Calculated properties

| crystal | symmetry | system | theory | remark | formation energy [eV] |
|---|---|---|---|---|---|
| ordered Sn0.5Ge2.5N4 | I-4, tetragonal | neutral V_N (next to 3 Ge), 28-atom supercell, referenced to the pure elements | MACE-MPA-0 (machine-learned potential) | - | 1.42 |
| MoPt2Si3 | Pmc21 | neutral Pt-on-Si antisite (next to 2 Mo, 4 Pt and 2 Si), 24-atom cell, from the pure elements | r²SCAN | - | 2.11 |
| Ga4Al2N5P | Cm, monoclinic | neutral V_N (site 4 of 5), 36-atom supercell, referenced to the pure elements | PET-OMat-S (machine-learned potential) | - | 3.08 |
| V4Mo3 | R-3m, rhombohedral | neutral Vac_V (site 1 of 2), 28-atom supercell, V-rich conditions | r2SCAN+D3(BJ) | - | 3.68 |
| Sc6CuTe2 | P-62m | neutral Sc vacancy (11-fold site), 27-atom cell, from the pure elements | r²SCAN | - | 1.70 |
| Y3Sc4AlN8 | P2 | neutral N vacancy (next to 1 Al, 4 Sc and 1 Y), 32-atom cell, from the pure elements | PBEsol | doubtful | 3.09 |
| InGa3AlN5 | Imm2, orthorhombic | neutral V_N (site 1 of 5), 50-atom supercell, referenced to the pure elements | PBEsol | - | 4.28 |
| ordered Hf0.6Ti0.4C | Immm, orthorhombic | neutral V_Hf (site 2 of 2), 30-atom supercell, referenced to the pure elements | HSE06 | doubtful: it includes the strain energy of another functional's geometry | 10.81 |
| Hf3S5Te | P31m | neutral F interstitial, 27-atom cell, from the pure elements | HSE06+D3(BJ) | doubtful: it includes the strain energy of another functional's geometry | -1.56 |
| Ca6RhPt | Amm2 | neutral Ca vacancy (site 2 of 4), 24-atom cell, from the pure elements | TM | doubtful: it includes the strain energy of another functional's geometry | 2.00 |
| Pt2CuIn | I4/mmm, tetragonal | neutral V_In, 32-atom supercell, referenced to the pure elements | HSE06 | doubtful: it includes the strain energy of another functional's geometry | 3.23 |
| Pt3In | C2/m | neutral Pt vacancy (site 3 of 3), 32-atom cell, Pt-rich | PBEsol | doubtful: it relaxed to a cell whose proportions differ from the given one's by over 8% | 0.86 |